DFT results

Task: estimate the DFT-PBE result for Ga₅As₃Sb₂ [Cm, no. 8] (-1.5% biaxial strain in the (001) plane).
Answer: longest As–neighbour distance in the first coordination sphere 2.515 Å and ε⊥ (normal to the (001) plane) 1.096 %

Task: estimate the DFT-PBEsol result for Li3AsO4 [Pmn21] (+2.4% uniaxial strain along [001]).
Answer: longest As–neighbour distance in the first coordination sphere 1.726 Å and average strain perpendicular to the loading direction -0.503 %

Q: What does DFT-PBEsol give for In2Ga3AlAs6 [Cm] (-2% uniaxial strain along [100])?
A: The longest As–neighbour distance in the first coordination sphere is 2.604 Å and the average strain perpendicular to the loading direction is 0.475 %.

Q: What does PBE+D3(BJ) give for arsenic selenide [C2/m, no. 12] (-2% uniaxial strain along [001])?
A: The longest As–neighbour distance in the first coordination sphere is 2.763 Å and the average strain perpendicular to the loading direction is 0.509 %.

Q: What does DFT-PBEsol give for LaFe₂AsN [Cmcm, no. 63]?
A: The longest As–neighbour distance in the first coordination sphere is 2.436 Å.

Task: estimate the DFT-PBE result for InAlAsSb [Pmm2, no. 25] (+3% biaxial strain in the (100) plane).
Answer: longest As–neighbour distance in the first coordination sphere 2.738 Å and ε⊥ (normal to the (100) plane) -1.709 %

Task: estimate the DFT-PBE result for Al₄AsPSb₂ [Pm, no. 6] (at 4.5 GPa).
Answer: longest As–neighbour distance in the first coordination sphere 2.457 Å and dilatation ΔV/V -6.329 %

Q: What does DFT-PBEsol give for In₂Ga₂PAs₂Sb [Pmm2, no. 25] (-1.6% uniaxial strain along [001])?
A: The longest As–neighbour distance in the first coordination sphere is 2.618 Å and the average strain perpendicular to the loading direction is 0.566 %.